DFT results

Pt4S3Se3Te2, free-standing 2D crystal / PET-MAD-S 1.6+D3(BJ) (machine-learned potential) / alloy formation energy referenced to the corresponding Pt2Se3Te and Pt2S3Te sheets: 3.509 meV atom⁻¹